formula & symmetry & functional & remark & energy of mixing from ScSiSe3 and ScGeSe3 in the R-3 structure [meV/atom] \\
\hline
Sc2SiGeSe6 & R3 & MS2 & doubtful: it includes the strain energy of another functional's geometry & 2.362 \\